A surface Hf atom (bonded to 5 O, and to O and Cl of the adsorbate; 3.0 Å below the adsorbate-free surface's top heavy atom) beside reacted SOCl2 (split into ClO2S (with O from the slab, on Hf) and Cl (on Hf)) on amorphous HfO₂ with 6.7 OH groups/nm² (0.84 nm⁻² coverage) was studied in r2SCAN ΔSCF on r2SCAN+rVV10 geometries (remark: its lab check passed, but had no case like this; one small patch, and a learned potential made the glass; its calibration, in a metal, may not carry over; other products may be lower; less sure for a transition metal in a compound), where its core-level Hf 4f7/2 binding energy (from the vacuum level of the adsorbate-free surface, calibrated to one measured line) equals 21.09 eV.